rigid-ion Morse (force field) predicts that Mg2ZrSiO6 (R3) has a B0 of 158 GPa.

DFT-LDA predicts that cubic perovskite VPbO3 (remark: doubtful: a missing or small moment may come from starting with too little spin, or none) has a magnetic moment of 0.00 μB per atom.

GGA-PBEsol predicts that tetragonal Sn2LuKO6 (P4/mmm) has a calculated minimum direct band gap of 2.168 eV.

GGA-PBE predicts that YV4Si2 (P42/mnm) has an average volume per atom of 15.9 Å³/atom.

AM05 predicts that monoclinic V2NbHfTa2C4 (Pm) has a DOS near EF (about ±0.2 eV) of 0.269 states/eV per atom.

PET-OMat-S (machine-learned potential) gives B2 ScMg (relaxed from the CsCl structure type) an average volume per atom of 23.3 Å³/atom.

vdW-DF-cx predicts that Pb2HfSnO6 (Pmm2) has a calculated Eg of 2.11 eV.

PET-OMat-S (machine-learned potential) predicts that hexagonal Al3Ag2Y (P6/mmm) has a wavenumber of the lowest-lying optical phonon at the Brillouin zone centre (negative if imaginary) of 67.48 cm^-1.